Computed values

We ran SevenNet-l3i5+D3(BJ) (machine-learned potential) on ScLaF6 (space group P-3m1, no. 164) and found that its VRH shear modulus G is 32.66 GPa, its VRH Young's modulus is 87.28 GPa, its C11 is 132.0 GPa, its C12 is 78.17 GPa, its C13 is 23.27 GPa and its C33 is 305.1 GPa.